Computed values

* WSrO4 (P4/nbm), F_O center: r²SCAN with HSE06 band edges (remark: further charges may be stable) transition level ε(+/0) measured from the VBM 4.17 eV, transition level ε(+/0) measured down from the CBM 1.17 eV
* Cr6CN2 (P-31m), dilute Sn solute: r2SCAN (remark: it replaces Cr) ΔH_sol at saturation 3.09 eV, volume change 10.4 Å³ per solute atom
* HgCuAgSiSe4 (I-4), P_Si center, defect formation energy minimized over growth conditions: r²SCAN with HSE06 band edges midgap formation energy 0.96 eV
* Y4C7 (P21/c), H_i center: r²SCAN with HSE06 band edges transition level ε(+/0) measured from the VBM 1.17 eV, transition level ε(+/0) measured down from the CBM 0.01 eV
* SnCdCu2S4 (Pmn21), In_Cd center: HSE06 transition level ε(+/0) measured from the VBM 1.12 eV, transition level ε(+/0) measured down from the CBM 0.01 eV
* (101)-oriented NbLa3O7 surface (Cmcm), terminated by half a layer of O, with O and O beneath: r2SCAN Δz of surface O (positive away from the slab center) -0.42 Å
* (110)-oriented GaCd2AgSe4 surface (I-42m), AgGaSe2-terminated, with Se beneath, from the bulk band edges: HSE06 valence band maximum below the vacuum level 6.12 eV
* α-ZnSO4, F_O center, Wyckoff 4c, x = 0.13, y = 0.25, z = 0.77, in the chemical potential limit that most favors the defect: r²SCAN with HSE06 band edges (remark: By its imaginary polar vibration the perfect crystal would distort at 0 K, and these numbers are for the undistorted form) defect formation energy of the +1 charge state for E_F at the valence band edge -2.05 eV, defect formation energy of the 0 charge state for E_F at the valence band edge 1.81 eV, defect formation energy of the -1 charge state for E_F at the valence band edge 4.66 eV
* (010)-oriented C4H3KN2O4 surface (C2/c), O-terminated, with H beneath: r²SCAN+rVV10 Δz of surface O (positive away from the slab center) 0.02 Å
* (0001)-oriented Fe2Si surface (P-3m1), Fe-terminated, with Si beneath: r2SCAN work function φ 3.91 eV
* Pb4Au3Th3 (I-43d), V_Pb^0 center, Pb-rich regime: r2SCAN (remark: ends as Au on Pb's site beside a vacancy of Au) E_form 1.58 eV
* Mg2AsN3 (Cmc21), N on As's site: r²SCAN with HSE06 band edges N_unpaired (q = +4) 0.00, N_unpaired (q = +3) 1, N_unpaired (q = +2) 0.00, N_unpaired (q = +1) 1, N_unpaired (q = 0) 0.00, N_unpaired (q = -1) 1
* ZrSiO4 (I41/amd), Si vacancy: r2SCAN (remark: v_Si(0) can rearrange into a lower defect; the host may rearrange around v_Si(0); the host may rearrange around v_Si(-1); v_Si can rearrange into a lower defect) transition level ε(0/-) measured from the VBM 1.46 eV
* (001)-oriented RbSbBrF3 surface (P-1), F-terminated, with Rb beneath: r2SCAN tensile surface stress τ averaged over in-plane directions 0.1 N/m
* Al2InSb3 (Cc), Sb_In center, defect formation energy minimized over growth conditions: r²SCAN+rVV10 with HSE06 band edges (remark: further charges may be stable) defect formation energy of the +2 charge state for E_F at the valence band edge 0.48 eV, defect formation energy of the +1 charge state for E_F at the valence band edge 0.84 eV, defect formation energy of the 0 charge state for E_F at the valence band edge 1.59 eV
* zinc-blende CdTe (F-43m), Cl on Te's site next to P on Te's site: r2SCAN binding energy E_b ((Cl_Te-P_Te)^0 from Cl_Te^+ + P_Te^-, positive means attraction) 0.35 eV